r2SCAN+rVV10 run on GaSe-type GaTe in a parallel bilayer, interlayer slip from the AbbA BccB to the AbbA CaaC stacking, sites labeled bottom to top, uppercase for anions and lowercase for cations (remark: not checked against measurements) finished: C12 (2D, monolayer) = 14.5 N/m